{"formula": "GdThBi2", "sg": "R-3m, no. 166", "xc": "r²SCAN", "largest atomic moment [μB]": 7.11, "magnetisation [T]": 0.00, "size of the spin polarisation at Fermi level [%]": 0.00, "lead of parallel spins over the best other order [meV per magnetic atom]": -5}